Calculated properties

## perovskite CaTiO3 with 1 Cd for Ca in 8 formula units, stress-free, space group Pm
r2SCAN+rVV10 results
remark: not checked against measurements
effective coordination number of Cd: 6
largest displacement of Cd from its ideal site: 0.13 Å
mean bond length of Ti: 1.952 Å
shortest bond of Ti: 1.886 Å
effective coordination number of Ti: 5.9
largest displacement of Ti from its ideal site: 0.09 Å